a (101̄0)-oriented Y₃Au₂Ag₃ surface (space group P6̄2m) (6.4 Å thick) was studied in TM, where its workfunction equals 3.41 eV.